DFT results

Calculations on the (10-10) surface of ScNi3Ga2 [P63/mmc] (3.5 Å film) with MACE-MPA-0 (machine-learned potential) yield a surface energy of 1.60 J/m².

Calculations on the (100) surface of CaMg2Cu4 [I4/mmm] (13.1 Å film) with r²SCAN yield a surface energy of 1.24 J/m².

With rVV10, we obtain for the (100) facet of AuAl [Pnma, no. 62] (12.4 Å thick film) a surface energy of 1.20 J/m².

Calculations on the (010) facet of CdZn3Te4 [Cm, no. 8] (6.5 Å thick film) with GGA-PBEsol yield a surface energy of 0.32 J/m².